Simulation summary

compound & case & theory & mean atomic volume [A^3/atom] \\
\hline
chalcopyrite cadmium silicon arsenide & biaxially strained by +2% in the (100) plane & HSE06 hybrid DFT & 24.5 \\